Computed values

Nb5Se4 (I4/m), Gd replacing Nb (12-fold site), 1-in-15 replacement | SevenNet-0 (machine-learned potential) | ΔE_sub: 0.99 eV
CuCo (R3m) | PET-OMat-S (machine-learned potential) | formation energy from the elements: 0.10 eV per atom
Hf3FePt12 (P4/mmm) | r2SCAN meta-GGA | lattice parameter along the a axis: 3.984 Å | unit-cell edge length c: 15.87 Å
Nb7Ti(100) surface (I4/mmm), thickness t = 4.6 Å | r2SCAN meta-GGA | average nearest-neighbour interatomic distance: 2.661 Å | film thickness measured between the outermost atomic centers: 2.208 Å | smallest interatomic separation: 2.639 Å
NiSb2 (Pa-3), neutral Sb vacancy, 24-site supercell, μ_Ni at the Ni-rich limit | N12 (remark: doubtful: it includes the strain energy of another functional's geometry) | defect formation enthalpy ΔHf: 2.01 eV
Sn6Ni4Y (I-42m) | PET-OMat-S (machine-learned potential) (remark: without LO-TO splitting) | top zone-centre optical mode: 230 1/cm
NiPt5Ge4 (Amm2) | MACE-MPA-0 (machine-learned potential) | formation energy from the elements: -0.42 eV per atom
IrTe5(010) surface (C2/m), thickness t = 10.2 Å | PET-OMat-S (machine-learned potential) | surface energy: 0.46 J m-2
Al8P5Sb3 (Amm2), neutral P interstitial, 32-site supercell | HSE06 hybrid DFT (remark: doubtful) | calculated largest spacing between adjacent energy levels near the Fermi level: 0.936 eV
MoZrS2Te2 (P3m1) | r2SCAN+rVV10 | density of states within about 0.4 eV of the Fermi energy: 0.360 states/eV per atom
AgCdY10 (I4/mmm) | HSE06 hybrid DFT | density of states within about 0.4 eV of the Fermi energy: 1.231 states/eV per atom | GH: 19.97 GPa | polycrystalline Young's modulus (Hill): 51.14 GPa | highest zone-center phonon frequency of the computed cell: 147.7 1/cm | Poisson's ratio (Voigt–Reuss–Hill average): 0.281 | longitudinal wave velocity of the polycrystalline aggregate: 3.646 km s⁻¹
ScBN2(11-20) surface (P3m1), thickness t = 6.1 Å | MACE-MPA-0 (machine-learned potential) | surface energy: -0.51 J m-2
Al2Rh6B(111) surface (Fm-3m), thickness t = 18.0 Å | HSE06 hybrid DFT (remark: doubtful: it includes the strain energy of another functional's geometry) | surface energy: 1.97 J m-2
FeTa4P (P4/mcc), neutral Fe vacancy, relative to the pure elements, supercell of 24 atoms | SevenNet-l3i5 (machine-learned potential) | defect formation enthalpy ΔHf: 2.55 eV
MnBaP2S8(11-20) surface (P-3), thickness t = 8.7 Å | HSE06 hybrid DFT | CBM depth below vacuum: 5.84 eV
AlFeMnV (F-43m) | DFT-LDA (remark: doubtful) | density of states within about 0.4 eV of the Fermi energy: 0.757 states/eV per atom | spin polarization near the Fermi level: -63.55 % | maximum local spin moment: 0.913 Bohr magnetons
LaCsSTe(11-20) surface (R3m), thickness t = 6.7 Å | HSE06 hybrid DFT | surface energy: 0.46 J m-2
alpha-ZrSi(110) surface, thickness t = 8.3 Å | HSE06 hybrid DFT (remark: doubtful: it includes the strain energy of another functional's geometry) | surface energy: 1.95 J m-2
Al5AuRu4 (P4/mmm) | PET-OMat-S (machine-learned potential) | GH: 87.48 GPa | polycrystalline Young's modulus (Hill): 224.9 GPa | elastic modulus C11: 275.8 GPa | elastic modulus C12: 134.5 GPa | elastic modulus C13: 117.7 GPa | elastic modulus C33: 279.9 GPa
Sn2HfS6 (P-31m), 2D slab, 3 layers thick | rVV10 | cleavage energy Ecl: 0.36 J m-2
TaW3GeSi7 (P4mm), Nb substituting for W (next to 10 Si), 16.7% Nb | rev-vdW-DF2 | density of states within about 0.4 eV of the Fermi energy: 0.232 states/eV per atom
Hf3ZrN2 (P-3m1), neutral Zr interstitial, 36-atom cell, from the pure elements | r2SCAN meta-GGA | defect formation enthalpy ΔHf: 6.34 eV
Ca2AuGa (P4/mmm), (110) surface, 5.0 Å film | PET-OMat-S (machine-learned potential) | surface energy: 0.55 J m-2
NbCaO3 (R3c) | DFT (PBEsol) | bulk modulus B0: 166 GPa